{"formula": "Ru4La4SiGe3", "sg": "I4mm", "xc": "PBEsol", "volume [Å^3/atom]": 21.3}
{"formula": "intermetallic PdNiAuIn", "sg": "Pmmm", "case": "biaxially strained by -3% in the (001) plane, cell otherwise fixed", "xc": "OFR2", "mean density of states in a window of roughly ±0.2 eV centred on EF [states/eV per atom]": 0.263, "energy relative to the unstrained structure [meV atom⁻¹]": 35.70, "mean in-plane stress (negative in compression) [GPa]": -13.41}
{"formula": "intermetallic W3Cu2", "sg": "I4/mmm", "xc": "HSE06", "remark": "without LO-TO splitting", "top zone-centre optical mode [cm^-1]": 211}
{"formula": "TaCeSbO", "sg": "P4/nmm", "xc": "SevenNet-l3i5 (machine-learned potential)", "bulk modulus [GPa]": 91}
{"formula": "CsCO3", "sg": "R-3c", "xc": "PBEsol", "frequency of the lowest Γ-point optical mode (negative values denote imaginary frequencies) [cm^-1]": 18.13}
{"formula": "shirokshinite (Mg2NaKSi4O10F2)", "case": "[100] axis strained uniaxially by -1.5%", "xc": "HSEsol", "calculated minimum direct band gap [eV]": 7.185}
{"formula": "BaAcO2I", "sg": "I4mm", "xc": "optB86b-vdW", "volume [Å^3/atom]": 26.5}
{"formula": "intermetallic Pt4Pd6LiAg", "sg": "I4/mmm", "xc": "r²SCAN", "theoretical density [g/cc]": 14.12, "average nearest-neighbour interatomic distance [Å]": 2.761, "unit cell dimension a [Å]": 3.905, "cell parameter along the c axis [Å]": 23.65, "⟨dNN⟩ (Ag site, 12-fold coordination) [Å]": 2.773}